compound	symmetry	functional	result
Zr2Ga	I4/mcm	DFT-r2SCAN	states at the Fermi level 0.85 per eV per atom
Zn15Ag2La2	No. 166	DFT-r2SCAN	colour CIELAB (L*) 85; colour CIELAB (a*) -1; colour CIELAB (b*) 0.00; colour CIELAB (C*) 1
Sn2Au4CuSr	No. 166	DFT-r2SCAN	formation energy -0.32 eV per atom
ZnZrBaAs3	No. 11	r2SCAN+rVV10	field gradient Vzz (Ba) 2.84 ×10²¹ V/m²; field gradient's asymmetry (Ba) 0.88; quadrupole coupling size (Ba) 16.2 MHz; highest NQR line (Ba) 9.08 MHz; field gradient Vzz (Zr) -3.79 ×10²¹ V/m²; field gradient's asymmetry (Zr) 0.45